Simulation summary

| formula | space group | case | method | remark | isotropic ²⁹Si hyperfine coupling a [MHz] | axial ²⁹Si hyperfine coupling b (A∥ = a + 2b) [MHz] |
|---|---|---|---|---|---|---|
| diamond cubic Si | Fd-3m | interstitial Ta, charge 0, spin 1/2, about C3v symmetry, nucleus: Si with 4 Si at 2.36 Å, 5.93 Å from the atom with the most spin, mean of 3 alike | HSE | sensitive to the k-mesh; the isotropic part lacks core polarization | -11.7 | -0.66 |